First-principles data

K3Mn2O8 [R3m, No. 160] by HSE06 (remark: the magnetic order is undecided) => net moment 0.08 μB per atom
K2ThCl6 [C2/c, No. 15] by r2SCAN+rVV10 => net moment 0.00 μB per atom